{"compound": "clean germanium (100) surface with p(2×2) ordering of buckled dimers", "system": "reaction Ge2H6 → GeH2(GeH3)* + H*, A = 1.28 nm² per cell", "method": "r2SCAN+rVV10", "length of the new Ge-Ge bond in the product [Å]": 2.43, "length of the H-Ge bond created by the reaction, measured in the product [Å]": 1.55}